First-principles data

Within transition-state theory on rev-vdW-DF2//r2SCAN+rVV10, tricarbonyl(cycloheptatriene)molybdenum adsorbed on a full inhibitor layer of ethanol (bound by EtOH → C2H5O* + ½ H2; 6.7 per nm²) on clean TiN(100) surface (at a gas pressure of 10 Pa, in a 1.78 nm² simulation cell) (remark: not checked against measurements; its electronic state is in doubt; with estimated vibrations) is found to have a log10 of the equilibrium fractional coverage by the intact molecule, ignoring reactions (250 °C) of -11.0.
Within transition-state theory on optB88-vdW//r2SCAN+rVV10, H2O adsorbed on a full inhibitor layer of HCOOH (bound by HCOOH + OH* → CHO2* + H2O; 6.7 per nm²) on a-HfO$_{2}$ (6.7 OH/nm²) (at a gas pressure of 10 Pa, in a 1.19 nm² simulation cell) (remark: r2SCAN+rVV10 missed its lab check on layers' densities and losses; one patch of a glass that a learned potential made) is found to have a log10 of the equilibrium fractional coverage by the intact molecule, ignoring reactions (250 °C) of -6.3.
Within transition-state theory on r2SCAN+rVV10, H2O adsorbed on a full inhibitor layer of butyl(dimethylamino)dimethylsilane (bound by SiMe2(nBu)(NMe2) → SiC8H20N* + ½ H2; 1.9 per nm²) on bare Ru(0001) (1.57 nm² cell, gas at 10 Pa) (remark: this method missed its lab check on layers' densities and losses) is found to have a log10 of the equilibrium fractional coverage by the intact molecule, ignoring reactions (250 °C) of -7.7.
Within transition-state theory on rev-vdW-DF2//r2SCAN+rVV10, H2O adsorbed on a full inhibitor layer of benzenethiol (bound by PhSH → C6H5S* + ½ H2; 5.4 per nm²) on clean Cu(111) surface (at a gas pressure of 10 Pa, in a 1.48 nm² simulation cell) (remark: r2SCAN+rVV10 missed its lab check on layers' densities and losses; includes a rearrangement of the surface) is found to have a log10 of the equilibrium fractional coverage by the intact molecule, ignoring reactions (250 °C) of -13.9.
TiI4 adsorbed on a full inhibitor layer of (dimethylamino)trimethylsilane (bound by SiMe3(NMe2) + H* → SiC3H9* + C2H7N; 2.8 per nm²), less one molecule per cell, on amorphous SiO2 with 4.1 OH per nm² (1.45 nm² cell, gas at 10 Pa) was studied in transition-state theory on rev-vdW-DF2//r2SCAN+rVV10 (remark: not checked against measurements; one patch of a glass that a learned potential made; the slab has a lower form; with estimated vibrations), where its log10 of the equilibrium fractional coverage by the intact molecule, ignoring reactions (400 °C) equals -10.7.
Within transition-state theory on optB88-vdW//r2SCAN+rVV10, tetrakis(dimethylamido)hafnium adsorbed on a full inhibitor layer of phenylphosphonic acid (bound by PhPO3H2 → PC6H6O3* + ½ H2; 2.0 per nm²), less one molecule per cell, on clean W(110) surface (at a gas pressure of 10 Pa, in a 1.48 nm² simulation cell) (remark: not checked against measurements; with estimated vibrations) is found to have a log10 of the equilibrium fractional coverage by the intact molecule, ignoring reactions (250 °C) of 0.0.
Tricarbonyl(trimethylenemethane)ruthenium adsorbed on Mo(110), with half a layer of O in threefold hollows (2×1) (1.12 nm² cell, gas at 10 Pa) was studied in transition-state theory on optB88-vdW//r2SCAN+rVV10 (remark: not checked against measurements; a lower, reacted state exists), where its log10 of the equilibrium fractional coverage by the intact molecule, ignoring reactions (250 °C) equals -8.4.